SevenNet-0 (machine-learned potential) gives Mg3CaGe8O20 [Pm] an excess enthalpy over a mechanical mixture of Pbam CaGe2O5 and Pbam MgGe2O5 of 4.135 meV per atom.